DFT results

Task: estimate the r2SCAN meta-GGA result for CuIn3P2S2 [P-4m2] (at 600 K).
Answer: lattice thermal conductivity (a) 3.6 W/(m K), lattice thermal conductivity (b) 3.6 W/(m K) and lattice thermal conductivity (c) 2.8 W/(m K)

Task: estimate the r2SCAN meta-GGA result for orthorhombic perovskite sodium magnesium hydride (at a temperature of 300 K).
Answer: lattice thermal conductivity (a) 6.2 W/(m K), lattice thermal conductivity (b) 6.2 W/(m K) and lattice thermal conductivity (c) 5.6 W/(m K)

Q: What does r2SCAN meta-GGA give for Ba3Sr4O7 [Immm] (at 300 K)?
A: The lattice thermal conductivity is 2.2 W/(m K), the isotopically pure lattice thermal conductivity is 2.2 W/(m K), the lattice thermal conductivity in 100 nm grains is 1.8 W/(m K), the lattice thermal diffusivity is 1.1 mm²/s, the isochoric heat capacity is 2.01 MJ/(m³ K) and the heat capacity weighted anharmonic linewidth percent of frequency is 7.1.

Task: estimate the r2SCAN+rVV10 result for Sc$_2$GeBr$_2$ [R$\bar{3}$m] (at a temperature of 600 K).
Answer: lattice thermal conductivity (a) 4.3 W/(m K), lattice thermal conductivity (b) 4.3 W/(m K) and lattice thermal conductivity (c) 0.52 W/(m K)